We ran r2SCAN+rVV10 on Tl2CdSnTe4 (thallium cadmium tin telluride) [I-42m] and found that its heat of formation is -0.4 eV per atom.